{"formula": "ordered PtGe0.5Sn0.5", "sg": "Fdd2", "xc": "PBEsol", "incompressibility [GPa]": 153}
{"formula": "NbSi5C6", "sg": "P-4m2", "xc": "PBEsol", "incompressibility [GPa]": 214}
{"formula": "HgGaAlSe3Te", "sg": "P1", "xc": "PET-MAD-S 1.6 (machine-learned potential)", "incompressibility [GPa]": 35}
{"formula": "Ga2TiMg", "sg": "P4/mmm", "xc": "PET-MAD-S 1.6 (machine-learned potential)", "incompressibility [GPa]": 80}
{"formula": "AgCoRuV", "sg": "Pmmm", "xc": "PET-OMat-S (machine-learned potential)", "incompressibility [GPa]": 182}
{"formula": "TiGeSe", "sg": "P4/nmm", "xc": "PET-MAD-S 1.6 (machine-learned potential)", "incompressibility [GPa]": 107}
{"formula": "GaInPSb", "sg": "P-4m2", "xc": "PET-MAD-S 1.6 (machine-learned potential)", "incompressibility [GPa]": 56}
{"formula": "LaCaPTe", "sg": "R3m", "xc": "LDA", "incompressibility [GPa]": 59}